DFT results

hexagonal diamond Si (P63/mmc) / SCC-DFTB (tight binding) / bulk modulus B_0: 98 GPa; vs experimental value: Si (Fd-3m): bulk modulus = 99 GPa (experimental reference value)
zinc-blende InN / DFT (PBEsol) / bulk modulus B_0: 137 GPa; vs experimental value: InN (wurtzite, P63mc): bulk modulus = 140 GPa (X-ray)
Al3CuCo2 (C2/m) / EAM (force field) (remark: doubtful: it relaxed to a cell whose proportions differ from the given one's by over 8%) / bulk modulus B_0: 92 GPa
AlTiO3 (R3c) / MACE-MPA-0 (machine-learned potential) / bulk modulus B_0: 197 GPa
Al2RuBiO6 (R3) / SevenNet-l3i5 (machine-learned potential) / bulk modulus B_0: 163 GPa
cubic perovskite LaScO3 (Pm-3m), cell parameters taken from ScInO3 / DFT (PBEsol) / bulk modulus B_0: 182 GPa
Nb3TaSn2Ge4Sb2 (I4mm) / SevenNet-l3i5 (machine-learned potential) / bulk modulus B_0: 132 GPa
Ni5Pt (C2/m) / EAM (force field) / bulk modulus B_0: 202 GPa